Calculated properties

| Formula | Case | Theory | Remark | Initial-state contribution to the O 1s binding energy shift from the average over O atoms in the defect-free film [eV] | Initial-state contribution to the O 1s binding energy shift, referenced to the same atom with no defect present [eV] |
|---|---|---|---|---|---|
| amorphous In-Ga-Zn oxide (In:Ga:Zn = 1:4:1) | O atom (bonded to 1 In, 1 Ga and 2 Zn; 3.92 Å from the defect) at interstitial H (charge +1; as a hydroxyl; nearest metals Ga at 2.3 Å, In at 2.5 Å, In at 2.5 Å, Ga at 2.6 Å and Ga at 2.8 Å) | DFT-r2SCAN | not checked against measurements; a learned potential made the glass; without the cell's charged background, about 0.2 eV higher per unit of positive charge; with the core hole its sign may differ | -0.15 | 0.22 |